Simulation summary

With r2SCAN, we obtain for PtTa (Pmma, no. 51) a DOS near E_F (about ±0.4 eV) of 0.721 states/eV per atom.

Calculations on MoV (Fd3̄m, no. 227) with LDA yield a DOS near E_F (about ±0.4 eV) of 0.866 states/eV per atom.

Calculations on the point defect Mn(Ti) (14-fold site) in Ga₂CoTi₆ (P6̄2m, no. 189) (16.7% Mn) with r2SCAN+rVV10 (remark: doubtful: a missing or small moment may come from starting with too little spin, or none) yield a DOS near E_F (about ±0.4 eV) of 0.894 states/eV per atom.

Calculations on the point defect Va(W) (q = 0) (next to 6 Mo and 2 W) in ordered NbW₂.₅Mo₂.₅ (C2/m, no. 12) (36-atom cell) with r2SCAN yield a DOS near E_F (about ±0.4 eV) of 0.544 states/eV per atom.

Calculations on Nb14VPt (P4/mmm) with r2SCAN+D3(BJ) yield a DOS near E_F (about ±0.4 eV) of 1.018 states/eV per atom.

With mBEEF, we obtain for the point defect Va(Cr) (q = 0) in cubic Laves phase Cr₂Hf (24-atom cell) a DOS near E_F (about ±0.4 eV) of 0.970 states/eV per atom.

Calculations on the point defect Va(O) (q = 0) (site 1 of 2) in RuLiO₃ (C2/m, no. 12) (30-atom cell) with HSE06 yield a DOS near E_F (about ±0.4 eV) of 0.247 states/eV per atom.

With r2SCAN-L, we obtain for the point defect Cᵢ (q = 0) in TiNb₃Hf₃C₇ (Cm, no. 8) (42-atom cell) a DOS near E_F (about ±0.4 eV) of 0.260 states/eV per atom.

With PBEsol, we obtain for the point defect Va(Pt) (q = 0) (next to 8 Pt and 4 Ti) in Pt₆TiY (P4/mmm, no. 123) (32-atom cell) a DOS near E_F (about ±0.4 eV) of 0.484 states/eV per atom.

With r2SCAN, we obtain for the point defect Ag(Ni) in NiCuSrP₂ (I4̄m2, no. 119) (1 in 5) a DOS near E_F (about ±0.4 eV) of 0.274 states/eV per atom.

Calculations on a neutral Ga vacancy (8-fold site) in CaRhGa3 (I4mm) (25-atom cell) with PBEsol yield a DOS near E_F (about ±0.4 eV) of 0.523 states/eV per atom.

With PBEsol, we obtain for the point defect Hf(Zr) in Nb₃ZrC₃ (R3m, no. 160) (1 in 4) a DOS near E_F (about ±0.4 eV) of 0.540 states/eV per atom.

With HSE03, we obtain for the point defect Zn(Ti) (q = 0) (site 3 of 3) in ZnIr₆Ti₅ (C2/m, no. 12) (24-atom cell) a DOS near E_F (about ±0.4 eV) of 0.354 states/eV per atom.

With HSE06, we obtain for Al₃NiAu₂Zr₂Hf (Amm2, no. 38) a DOS near E_F (about ±0.4 eV) of 0.309 states/eV per atom.

Calculations on Co₅Fe₂Ge (Pbam, no. 55) with HISS yield a DOS near E_F (about ±0.4 eV) of 0.196 states/eV per atom, a spin polarisation of the electronic states near the Fermi level of -10.27 % and a largest local magnetic moment (spin contribution) of 3.320 μ_B.

Calculations on the point defect Si(C) in hexagonal tungsten carbide (P6̄m2, no. 187) (25% Si) with HSE06 yield a DOS near E_F (about ±0.4 eV) of 0.173 states/eV per atom.

Calculations on Co₃Ir₃MoTa (Amm2, no. 38) with PBEsol yield a DOS near E_F (about ±0.4 eV) of 0.755 states/eV per atom.

With r2SCAN, we obtain for the point defect Zr(Cu) (q = 0) in CuZr₄Mg (P4/mmm, no. 123) (24-atom cell) a DOS near E_F (about ±0.4 eV) of 0.956 states/eV per atom.

With r2SCAN, we obtain for the point defect Va(Zn) (q = 0) (site 1 of 2) in Zn₃Cu₂ (Fdd2, no. 43) (30-atom cell) (remark: doubtful) a DOS near E_F (about ±0.4 eV) of 0.196 states/eV per atom.

Calculations on the point defect Va(Hf) (q = 0) in HfSc₃Mg₂ (P4/mmm, no. 123) (24-atom cell) with HSE06 yield a DOS near E_F (about ±0.4 eV) of 0.692 states/eV per atom.

With rMS-RPBEl, we obtain for the point defect Va(Co) (q = 0) in ZnCo₂Y₂ (P4/mbm, no. 127) (30-atom cell) a DOS near E_F (about ±0.4 eV) of 0.796 states/eV per atom, a spin polarisation of the electronic states near the Fermi level of -19.27 %, a total magnetization of the cell of 6.795 μ_B and a largest local magnetic moment (spin contribution) of 0.931 μ_B.

Calculations on the point defect Ge(Al) in AlAuTa₂ (P4/mmm, no. 123) (1 in 8) with PBEsol yield a DOS near E_F (about ±0.4 eV) of 0.538 states/eV per atom.

Calculations on MgY2Pd3Al4 (P-4m2) with PBEsol yield a DOS near E_F (about ±0.4 eV) of 0.582 states/eV per atom.

With r2SCAN, we obtain for RhMgSr₂O₆ (I4/m, no. 87) (remark: not the ground state) a DOS near E_F (about ±0.4 eV) of 0.283 states/eV per atom, a spin polarisation of the electronic states near the Fermi level of -32.42 % and a largest local magnetic moment (spin contribution) of 1.344 μ_B.